Simulation summary

- ScTi₃AsP (Amm2): r2SCAN meta-GGA cell volume per atom 16.3 Å³ per atom
- TaSe2 (P-6m2), Ga substituting for Ta (site 3 of 3), 1 in 12: optB88-vdW near-Fermi-level density of states (DOS, window half-width ≈ 0.4 eV) 0.595 states/eV per atom
- Na2SnF6 (P-31m), Pb substituting for Na, 1 in 6: SevenNet-0 (machine-learned potential) substitution energy E_sub 2.40 eV
- AgAu3Sn (C2/c), neutral Ag vacancy, 30-atom cell: DFT (PBEsol) near-Fermi-level density of states (DOS, window half-width ≈ 0.4 eV) 0.300 states/eV per atom
- Pd₃In (Pm3̄m), Nb_In center, 1 in 8: HSE06 hybrid DFT near-Fermi-level density of states (DOS, window half-width ≈ 0.4 eV) 0.411 states/eV per atom
- TiPtNiZn (I4̄m2), neutral Ti_Zn center, 32-atom cell: DFT (PBEsol) (remark: doubtful: the average over energy may be far from the value at the Fermi level itself, and can even change the other way) near-Fermi-level density of states (DOS, window half-width ≈ 0.4 eV) 0.645 states/eV per atom
- Nb₈V₂Mo (C2/m): MACE-MPA-0 (machine-learned potential) arithmetic mean of the Voigt and Reuss shear moduli 29.78 GPa, E_Hill 84.56 GPa, Poisson's ratio (Voigt–Reuss–Hill average) 0.420, vL (polycrystal) 5.104 km s⁻¹, polycrystalline transverse sound velocity 1.897 km s⁻¹, elastic Debye temperature θD 248.5 K
- Mg4La5Ag (P4/mmm), neutral Ag interstitial, 40-atom cell, from the pure elements: DFT (PBEsol) defect formation energy 0.78 eV
- Hf2NbC3 (P-3m1), neutral Hf vacancy, 24-atom cell: HSE06 hybrid DFT near-Fermi-level density of states (DOS, window half-width ≈ 0.4 eV) 0.218 states/eV per atom
- Pt₂GeSi (P2₁/m): r2SCAN meta-GGA a 5.691 Å, lattice parameter b 3.647 Å, length of lattice vector c 6.083 Å
- Cs₂SnCl₂I₂ (I4/mmm): r2SCAN meta-GGA ΔEf -1.63 eV per atom
- L10 FeNi (P4/mmm): r2SCAN meta-GGA K0 194 GPa
- zircon-type praseodymium chromate(V), (110) surface plane, 7.7 Å film: DFT (PBEsol) surface energy 0.66 J/m2
- TaSn₄Se₁₀ (P3̄m1), neutral v_Sn center (site 2 of 2), 45-atom cell, from the pure elements: rev-vdW-DF2 (remark: doubtful: it includes the strain energy of another functional's geometry) defect formation energy 2.50 eV
- Sr₂PdZn₅ (P2₁/m), Cu_Zn center (3-fold site), 1 in 20: DFT (PBEsol) substitution energy E_sub 0.45 eV
- (110) Ta₃MoSi₂ surface (Fmm2), 6.5 Å film: r2SCAN meta-GGA surface energy 2.58 J/m2
- La4Co2SiGe3 (Cm): r2SCAN meta-GGA cell volume per atom 23.0 Å³ per atom
- NpSeO₅, N_O center (site 3 of 3) in a sheet, 10% N: LDA+U (remark: doubtful) valence band maximum below the vacuum level 7.43 eV
- Ag3NO3Se (R3c), Pt substituting for Ag, 1 in 12: HSE06 hybrid DFT calculated maximum bandgap in the neighbourhood of the Fermi energy 1.193 eV, calculated occupied-unoccupied gap 0.000 eV
- TiMoNi2Al4 (Pmm2): r2SCAN meta-GGA near-Fermi-level density of states (DOS, window half-width ≈ 0.4 eV) 0.623 states/eV per atom
- (100) GaAlBAs₃ surface (Imm2), 7.5 Å film: DFT (PBEsol) calculated Eg 0.00 eV
- TiCoNiCu (P4mm): OFR2 near-Fermi-level density of states (DOS, window half-width ≈ 0.2 eV) 0.374 states/eV per atom, mean carrier speed at the Fermi energy 3.124 10⁵ m/s, spin polarization near EF -11.69 %, max. atomic spin moment ms 0.763 μ_B
- Pt4SSe7 (P3m1), neutral Li interstitial, 36-atom cell: HSE06+D3(BJ) near-Fermi-level density of states (DOS, window half-width ≈ 0.4 eV) 0.236 states/eV per atom
- β-InSe (P63/mmc), Ta substituting for Se, 1 in 16: BEEF-vdW (remark: doubtful: the moment doesn't fit the electron count, so bands are partly filled on this k-mesh) total spin magnetic moment of the cell 0.900 μ_B, max. atomic spin moment ms 0.399 μ_B